Calculated properties

| compound | case | theory | remark | result |
|---|---|---|---|---|
| Al_Hf substitution in amorphous HfO$_{2}$ and amorphous SiO$_{2}$ stacked between TiN(001) electrodes with 1.7 more O atoms per nm² | 5.8 Å from the electrode's outer plane at interface 1 (with the amorphous HfO2), in the amorphous HfO2, at a site bonded to 7 O, 8.6×10¹³ per cm² | LAK | one site in one model; includes a wider rearrangement of the stack; not checked against measurements | E$_{f}$ at the electrode Fermi level, relative to fcc Al and hcp Hf 0.87 eV |
| an O vacancy in a stack of amorphous SiO2 between TiN(001) electrodes with 1.7 more O per nm² | 6.2 Å from the electrode's outer plane at interface 2, in the amorphous SiO2, at a site bonded to 2 Si, 8.6×10¹³ per cm² | LAK | one site in one model; not checked against measurements | E$_{f}$ at the electrode's E$_{F}$ (O$_{2}$ molecule reference) 5.63 eV; energy change for transferring the O from this site into the electrode in place of an inner N, which shifts towards or into the interface (negative when favourable) 3.43 eV; energy change on transferring O from this site to a pre-existing N vacancy in the gate metal (negative if favorable) 1.11 eV; ΔE$_{seg}$ of O from this site to the nearer interface (negative = favourable) 1.30 eV |
| Nb on Al's site in a stack of amorphous Al2O3 between Ru(0001) electrodes | 2.1 Å from the electrode's outer plane at interface 1, at a site bonded to 3 O + 2 Ru, 10.5×10¹³ per cm² | DFT-HSE06 | one site in one model; run without spin; a hybrid's energy for a metal is a doubtful reference; not checked against measurements | formation energy at the electrode's Fermi level (against bcc Nb and fcc Al) 1.52 eV |
| substitutional C at the O site in an amorphous HfO$_{2}$ stack between TiN(001) electrodes | d = 2.3 Å from the electrode's outermost plane, interface 1, 2 Hf + 1 Ti coordination, 8.6×10¹³ cm^-2 | DFT-PBEsol | one site in one model; includes another atom's leaving its site; includes a wider rearrangement of the stack; not checked against measurements | E$_{form}$ at the electrode E$_{F}$ vs. graphite and molecular O$_{2}$ 4.76 eV |